Calculated properties

* K2HgO2 (potassium mercury oxide) (I4/mmm), (1 1 0) face: r2SCAN+rVV10 surface energy 0.3 J/m²
* La2Pd6P3 (P-62m): DFT (PBEsol) shear modulus 53 GPa, Young's modulus 141 GPa
* wurtzite-stannite copper cadmium germanium sulfide: HSE06 hybrid DFT formation energy -0.5 eV per atom
* scandium monotelluride (Fm-3m): r2SCAN meta-GGA density 5.62 g/cm³, energy above competing phases 78 meV/atom, cohesive energy 4.41 eV/atom, states at Fermi level 0.75 per eV per atom [experiment: ScTe (hexagonal, P63/mmc): density 5.65 g/cm³ (298 K)]
* Ti-Tc compound Ti3Tc (Immm), (0 1 5) face: r2SCAN meta-GGA work function 3.8 eV
* HfTa3C4 (Pm-3m): DFT-LDA volume 11 Å³ per atom
* bilayer ruthenate Ca3Ru2O7: r2SCAN+U shear modulus 63 GPa, Young's modulus 166 GPa
* Co4GeO8 (F-43m): r2SCAN meta-GGA density 5.75 g/cm³, cohesive energy 4.87 eV/atom